* RbMgBr3 [P63/mmc, #194]: r²SCAN+rVV10 in-plane electron effective mass m*_ab 0.32 mₑ, electron effective mass along c 0.31 mₑ
* La5Sn3Cl [P63/mcm, #193]: r2SCAN (remark: metallic, and in good metals electrons carry most of the heat) bulk modulus divided by modulus of rigidity 1.68, longitudinal sound velocity 3.95 km s⁻¹, shear sound velocity 2.27 km s⁻¹, average sound velocity 2.52 km s⁻¹, T_Debye 239 K, minimum phonon thermal conductivity 0.48 W/m·K
* lanthanum orthoantimonate [P21/c, #14]: r2SCAN stiffness coefficient c11 143 GPa, stiffness coefficient c12 57.4 GPa, stiffness coefficient c13 77.7 GPa, stiffness coefficient c22 148 GPa, stiffness coefficient c23 65.8 GPa, stiffness coefficient c33 198 GPa
* La5PSe4 [I4/mmm, #139]: r²SCAN+rVV10 interband imaginary permittivity ε″ at 0.5 eV 18, interband imaginary permittivity ε″ at 0.75 eV 4.6, interband imaginary permittivity ε″ at 1 eV 2.2, interband imaginary permittivity ε″ at 1.25 eV 1.5, interband imaginary permittivity ε″ at 1.5 eV 1.4, interband imaginary permittivity ε″ at 2 eV 2.4
* InMoF6 [Fm-3m, #225]: r²SCAN+U hull distance 29 meV/atom, density 3.84 g/cm³
* Ti5TaZn4 [P4/mmm]: r2SCAN magnetic moment 0.00 μ_B/atom
* Ca2Cu5Al5 [Pmmm, #47]: r2SCAN colour parameter L* 80, color coordinate a* -2, CIELAB yellow-blue coordinate b* 0.00, CIELAB chroma 2
* La3VO6 [Cmc21, #36]: r²SCAN+U incompressibility 120 GPa
* Sr2GaN [Pnma]: r²SCAN+rVV10 ΔH_f -0.68 eV atom⁻¹
* LaY11 [P6/mmm, #191]: r2SCAN average Bader volume per La atom 41.5 Å^3, average Bader volume per Y atom 33.3 Å^3
* full-Heusler Fe2TiSi: r²SCAN shifted to the HSE06 gap refractive index in the long-wavelength limit 4.25, optical dielectric constant 18.0, real refractive index (589 nm) 5.20, threshold energy for direct absorption of 1 per micrometer 2.10 eV, calculated absorption onset relative to the band gap 0.18 eV, threshold energy for direct absorption of 10 per micrometer 2.43 eV
* AgTiWO6 [C2/c, #15]: r2SCAN nearest-neighbour bond length d(W–O) 1.89 Å, nearest-neighbour bond length d(Ti–O) 1.90 Å, nearest-neighbour bond length d(Ag–O) 2.16 Å
* CaPd4Ga2Al [R-3m]: r2SCAN interband imaginary permittivity ε″ at 0.5 eV 75, interband imaginary permittivity ε″ at 0.75 eV 29, interband imaginary permittivity ε″ at 1 eV 16, interband imaginary permittivity ε″ at 1.25 eV 13, interband imaginary permittivity ε″ at 1.5 eV 10, interband imaginary permittivity ε″ at 2 eV 9.8
* Cs2NpBr4F2 [C2/m]: r²SCAN+U average volume per atom 33.9 A^3/atom
* WCoNi6 [Fmmm, #69]: r2SCAN N(E_F) with SOC 0.76 per eV per atom, cohesive energy including spin-orbit coupling 4.92 eV atom⁻¹
* C20H44Li2N4 [P-1]: r²SCAN+rVV10 hull distance 102 meV/atom, atomization energy per atom 4.16 eV atom⁻¹, density 1.11 g/cm³